DFT results

regular Si-O bond near the interface of SiO2 on Si(001), 0.7 Å into the amorphous SiO2 from interface 1, total charge 0, reaction: among the atoms of Si-O + H2O, a step that breaks O-H and forms Si-O and O-H by HISS (remark: one path at one site in one model; the reactants have a lower arrangement; not checked against measurements) => initial-state energy relative to the isolated neutral site and gas-phase H2O 0.36 eV
a regular As-As bond near the interface of Al2O3 on As-terminated GaAs(001), 1.0 Å into the GaAs from interface 1, the upper As-terminated (001) face of GaAs against Al2O3, total charge 0, reaction: As-As + H2O → As-OH + H-As by r2SCAN (remark: one path at one site in one model; an end point may not be fully relaxed; not checked against measurements) => initial-state energy relative to the isolated neutral site and gas-phase H2O -0.45 eV, final-state energy on the reaction path, measured from the unreacted neutral site and isolated H2O 0.81 eV
regular Al-O bond near the interface of Al2O3 on GaN(0001), 1.6 Å into the amorphous Al2O3 from interface 1, the Ga face, (0001), of GaN against Al2O3, total charge 0, reaction: Al-O + H2O → Al-OH + H-O by RPBE (remark: one path at one site in one model; the bonds that change differ from those named; not checked against measurements) => initial-state energy relative to the isolated neutral site and gas-phase H2O 1.05 eV, final-state energy on the reaction path, measured from the unreacted neutral site and isolated H2O 1.65 eV
an O vacancy near the interface of amorphous SiO2 on amorphous InGaZnO4, 5.9 Å into the amorphous SiO2 from interface 2, total charge 0, reaction: Si-Si + H2O → Si-OH + H-Si by RPBE (remark: one path at one site in one model; not checked against measurements) => initial-state energy relative to the isolated neutral site and gas-phase H2O 0.27 eV, transition-state energy relative to the isolated neutral site and gas-phase H2O 2.27 eV, final-state energy on the reaction path, measured from the unreacted neutral site and isolated H2O 0.80 eV